We ran r2SCAN meta-GGA on Y2Ni4Al5 (Fmmm, no. 69) and found that its average imaginary part of the interband relative permittivity (800–2500 nm) is 37.

When Sc5Cl8 (C2/m) is calculated with r2SCAN+rVV10 (remark: metallic, and in good metals electrons carry most of the heat), the Pugh ratio (K/G) is 1.54, the vl is 4.37 km s⁻¹, the shear wave velocity is 2.57 km s⁻¹, the mean acoustic wave velocity is 2.85 km s⁻¹, the TD is 297 K and the minimum lattice contribution to the thermal conductivity is 0.65 W/m-K.

When Lu(SeO3)Cl (Pnma, no. 62) is calculated with HSE06 hybrid DFT, the calculated band-gap energy is 6.0 eV.

We ran r2SCAN meta-GGA on Ca8PtZn2 (Cm, no. 8) and found that its average QTAIM atomic volume of Ca is 22.0 Å³, its average QTAIM atomic volume of Pt is 64.0 Å³ and its average QTAIM atomic volume of Zn is 60.9 Å³.

We ran r2SCAN meta-GGA on Ca2MgAu3Al4 (P-4m2, no. 115) and found that its compression modulus is 77 GPa.

When Bi4AuTe7 (P-3m1, no. 164) is calculated with r2SCAN+rVV10, the CIE L* is 85, the a* value is 0.00, the CIE b* is -4 and the CIELAB chroma is 4.

We ran r2SCAN meta-GGA on CaY2ZrO6 (R3, no. 146) and found that its elastic shear modulus is 64.9 GPa, its Young's modulus is 169 GPa, its Poisson ratio (ν) is 0.30, its density ρ is 4.79 g/cm³, its inverse volume compressibility is 136 GPa and its universal elastic anisotropy (AU) is 0.25.

When Ta3O2 (Aem2, no. 39) is calculated with r2SCAN meta-GGA, the DOS at the Fermi level (SOC included) is 0.05 per eV per atom and the cohesion energy calculated with SO coupling is 7.31 eV/atom.

We ran r2SCAN meta-GGA on MgGa2Ge (P4/mmm) and found that its CIE L* is 93, its a* value is 0.00, its CIE b* is 3 and its CIELAB chroma is 3.

We ran r2SCAN meta-GGA on CsKSiF6 (P312, no. 149) and found that its atomic volume is 20 A^3/atom.

We ran r2SCAN meta-GGA on Mn4ZnC2As (P-6m2, no. 187) and found that its Mn–C nearest-neighbor distance is 1.95 Å, its Mn–As nearest-neighbor distance is 2.48 Å and its Mn–Zn nearest-neighbor distance is 2.68 Å.

We ran r2SCAN meta-GGA on Nb14WIn (P4/mmm, no. 123) and found that its shortest Nb–Nb bond length is 2.79 Å, its Nb–W nearest-neighbor distance is 2.81 Å and its Nb–In nearest-neighbor distance is 2.94 Å.

When ZrCo5Zn7 (Imm2, no. 44) is calculated with r2SCAN meta-GGA, the atomic volume is 13 A^3/atom.

When KCo(CO3)(PO4) (P-1, no. 2) is calculated with r2SCAN+U, the hole effective density of states (Nv) at room temperature is 2.4e+20 cm^-3, the energy offset ΔE to the next same-spin valence band is 0.04 eV and the energy separation between the spin-up and spin-down valence-band maxima is 0.10 eV.

We ran r2SCAN+rVV10 on Na2TbYSe4 (P2/m, no. 10) (remark: 4f levels left out) and found that its energy above the hull (EAH) is 0.0 meV atom⁻¹ and its density ρ is 5.02 g/cm³.

We ran r2SCAN meta-GGA on Nb3V8Al (P3m1, no. 156) and found that its ⟨q_Bader⟩(Nb) is 0.36 e, its ⟨q_Bader⟩(V) is -0.15 e and its ⟨q_Bader⟩(Al) is 0.08 e.

We ran r2SCAN meta-GGA on potassium neodymium tetraphosphate (KNdP4O12) (P21, no. 4) and found that its C44 is 29.4 GPa, its C55 is 51.6 GPa, its C66 is 41.2 GPa, its C15 is -7.2 GPa, its C25 is -10.8 GPa and its C35 is 0.1 GPa.

When AgZnAl2 (P2/m, no. 10) is calculated with r2SCAN meta-GGA, the Ag–Al nearest-neighbor distance is 2.72 Å and the Zn–Al nearest-neighbor distance is 2.72 Å.

When Ti2GaB2 (Cmmm, no. 65) is calculated with r2SCAN meta-GGA, the real part of the relative permittivity at 633 nm is 4.5 and the ε2 at 633 nm is 18.

We ran r2SCAN+U on CaLa7Mn8O24 (Pm-3m, no. 221) and found that its log-log slope of magnetic moment versus volume is 0.27 and its inverse volume compressibility is 188 GPa.

We ran r2SCAN meta-GGA on YPdPtAu (Pmmm, no. 47) and found that its dip position in the reflection spectrum is 580 nm and its reflectance R(λ_dip) is 55 %.

We ran r2SCAN+rVV10 on C5H5CoN5O3 (P-1, no. 2) and found that its magnetization M is 0.0 Bohr magnetons per atom.

When YNiF5 (C2/c) is calculated with r2SCAN+U, the Y 4d orbital occupancy per atom is 0.9, the barycentre of the filled part of the Y 4d band referenced to the valence band edge Ev is -3.40 eV, the Ni 3d orbital occupancy per atom is 8.1, the barycentre of the filled part of the Ni 3d band referenced to the valence band edge Ev is -1.42 eV, the F 2p orbital occupancy per atom is 5.6 and the barycentre of the filled part of the F 2p band referenced to the valence band edge Ev is -2.84 eV.

When YTi2Pd9 (P4/mmm) is calculated with r2SCAN meta-GGA, the dip position in the reflection spectrum is 480 nm and the reflectance R(λ_dip) is 53 %.

When TlCdRhCl6 (P312, no. 149) is calculated with r2SCAN+rVV10, the ab-plane hole mass is 4.0 m₀ and the c-axis hole effective mass is 1.5 m₀.

We ran r2SCAN meta-GGA on Ca2Au3Zn4Ge (P-4m2, no. 115) and found that its bandwidth of hyperbolic dispersion is 0.00 eV and its average imaginary part of the interband relative permittivity (800–2500 nm) is 42.

When Zr3NiRhPtAl3 (P-6, no. 174) is calculated with r2SCAN meta-GGA, the Zr 4d orbital occupancy per atom is 3.0, the centroid of the occupied Zr 4d PDOS (EF = 0) is -2.55 eV, the Ni 3d orbital occupancy per atom is 8.9, the centroid of the occupied Ni 3d PDOS (EF = 0) is -2.27 eV, the Rh 4d orbital occupancy per atom is 8.3 and the centroid of the occupied Rh 4d PDOS (EF = 0) is -3.18 eV.

We ran r2SCAN+U on SrCuW2O8 (P-1, no. 2) and found that its average spin moment per Cu atom including induced moments is 1 Bohr magnetons.

We ran r2SCAN meta-GGA on Ca2Zn4InGe3 (P-4m2) and found that its average imaginary part of the interband relative permittivity (800–2500 nm) is 16.

When AlTi2V2S8 (Imm2) is calculated with r2SCAN meta-GGA, the Al 3p orbital occupancy per atom is 1.6, the Ti 3d orbital occupancy per atom is 2.6, the barycentre of the filled part of the Ti 3d band referenced to the valence band edge Ev is -3.26 eV, the V 3d orbital occupancy per atom is 3.7, the barycentre of the filled part of the V 3d band referenced to the valence band edge Ev is -2.01 eV and the S 3p orbital occupancy per atom is 4.6.

We ran r2SCAN meta-GGA on V4Rh (C2/m, no. 12) (remark: metallic, and in good metals electrons carry most of the heat) and found that its Pugh ratio (K/G) is 2.59, its vl is 6.60 km s⁻¹, its shear wave velocity is 3.33 km s⁻¹, its mean acoustic wave velocity is 3.73 km s⁻¹, its TD is 470 K and its minimum lattice contribution to the thermal conductivity is 1.3 W/m-K.

We ran r2SCAN meta-GGA on V5Mo7 (C2/m, no. 12) and found that its enthalpy of formation is -0.1 eV/atom.